Within DFT-PBEsol, a Cr_Nb center in Nb₂O₅ in C2/m (1 in every 8 substituted) is found to have a net μ_spin per cell of 1 μB and a highest spin magnetic moment among all atomic sites of 0.719 μB.
Within DFT-PBEsol, an InGa₂PSb₂(010) slab in Cm (6.4 Å thick layer) is found to have an E_vac − E_CBM of 4.68 eV.